Computed values

We ran SevenNet-0 (machine-learned potential) on LuTaAs2 in P63/mmc and found that its single-crystal elastic constant C44 is 55.32 GPa, its Poisson's ratio from the Hill-averaged bulk and shear moduli is 0.377, its longitudinal wave speed c_L in a polycrystal is 3.858 km/s, its transverse wave speed c_T in a polycrystalline solid is 1.716 km/s and its θ_D from elastic constants is 211.9 K. We ran DFT (PBEsol) on Co₂Mo in Fd-3m and found that its single-crystal elastic constant C44 is 148.3 GPa, its largest local magnetic moment (spin contribution) is 0.533 μ_B, its Poisson's ratio from the Hill-averaged bulk and shear moduli is 0.282, its longitudinal wave speed c_L in a polycrystal is 6.689 km/s, its transverse wave speed c_T in a polycrystalline solid is 3.686 km/s and its θ_D from elastic constants is 539.9 K. When Sc₂Sr₃O₅Te in P4/mmm is calculated with SevenNet-l3i5 (machine-learned potential), the single-crystal elastic constant C44 is 29.21 GPa, the Poisson's ratio from the Hill-averaged bulk and shear moduli is 0.304, the longitudinal wave speed c_L in a polycrystal is 5.203 km/s, the transverse wave speed c_T in a polycrystalline solid is 2.759 km/s and the θ_D from elastic constants is 350.7 K. When Zn₂CdBeS₄ in R3m is calculated with SevenNet-0 (machine-learned potential), the single-crystal elastic constant C44 is 22.42 GPa, the Poisson's ratio from the Hill-averaged bulk and shear moduli is 0.333, the longitudinal wave speed c_L in a polycrystal is 5.093 km/s, the transverse wave speed c_T in a polycrystalline solid is 2.547 km/s and the θ_D from elastic constants is 312.8 K. When GaZn₃ScSe₆ in R3m is calculated with DFT (PBEsol), the single-crystal elastic constant C44 is 16.64 GPa, the Poisson's ratio from the Hill-averaged bulk and shear moduli is 0.330, the longitudinal wave speed c_L in a polycrystal is 4.040 km/s, the transverse wave speed c_T in a polycrystalline solid is 2.036 km/s and the θ_D from elastic constants is 238.8 K. We ran DFT-LDA on RuMoWV in F-43m and found that its single-crystal elastic constant C44 is 118.7 GPa, its Poisson's ratio from the Hill-averaged bulk and shear moduli is 0.319, its longitudinal wave speed c_L in a polycrystal is 6.062 km/s, its transverse wave speed c_T in a polycrystalline solid is 3.124 km/s and its θ_D from elastic constants is 431.4 K. We ran MACE-MPA-0 (machine-learned potential) on ZnHg₂Be₂S₅ in I-4m2 and found that its single-crystal elastic constant C44 is 36.19 GPa, its Poisson's ratio from the Hill-averaged bulk and shear moduli is 0.310, its longitudinal wave speed c_L in a polycrystal is 4.424 km/s, its transverse wave speed c_T in a polycrystalline solid is 2.322 km/s and its θ_D from elastic constants is 285.0 K. We ran BEEF-vdW on ordered CdS₀.₅Se₀.₂₅Te₀.₂₅ in P3m1 and found that its single-crystal elastic constant C44 is 11.97 GPa, its Poisson's ratio from the Hill-averaged bulk and shear moduli is 0.352, its longitudinal wave speed c_L in a polycrystal is 3.474 km/s, its transverse wave speed c_T in a polycrystalline solid is 1.658 km/s and its θ_D from elastic constants is 178.5 K.